DFT results

With DD-PBE0 on HSE06 geometries, we obtain for interstitial N in wurtzite GaN (space group P63mc) (charge +1, spin 1, about Cs symmetry, nucleus: Ga with 4 N at 1.92 to 1.95 Å, 4.56 Å from the atom with the most spin, mean of 2 alike) a quadrupole coupling eQVzz/h of ⁶⁹Ga of -7.10 MHz and a net spin on the atom (in its Voronoi cell) of 0.003 electrons.

With HSE06, we obtain for C<sub>O</sub> in beta-gallium(III) oxide (space group C2/m) (charge +1, spin 1/2, on the O site with 3 Ga at a mean 1.87 Å, about Cs symmetry, nucleus: Ga with 5 O at 1.90 to 2.07 Å, 2.99 Å from the atom with the most spin) (remark: this charge is never the stable one) a quadrupole coupling eQVzz/h of ⁶⁹Ga of 24.4 MHz, a field-gradient asymmetry η of 0.44, a net spin on the atom (in its Voronoi cell) of 0.005 electrons, a net s spin on the atom (in its PAW sphere) of 0.002 electrons, a net p spin on the atom (in its PAW sphere) of 0.002 electrons and a net d spin on the atom (in its PAW sphere) of 0.001 electrons.